First-principles data

PBEsol predicts that Nb9Pd25Au2 in Immm (middle pair) has a density of states within about 0.4 eV of the Fermi energy of 0.508 states/eV per atom and a pair binding energy (negative = bound) of -0.009 eV.
MACE-MPA-0+D3(BJ) (machine-learned potential) gives the neutral Nb vacancy in K3Nb2BiO9 in P-3m1, trigonal (30-atom supercell, elemental reference states) (remark: doubtful) an energy of formation of 16.19 eV.
r2SCAN gives the (010) surface of CaPtAl in Pbcm (11.3 Å film) a work function of 3.35 eV.
TM predicts that the Li5CuO4(100) surface in C2/m, monoclinic (4.5 Å thick film) has an ionization energy of 5.56 eV.